DFT results

DFT-r2SCAN run on ScNi4Pb (space group F-43m) finished: average volume per atom = 13.7 A^3/atom
DFT-r2SCAN run on Mn7VO12 (space group F-43m) finished: average volume per atom = 10.8 A^3/atom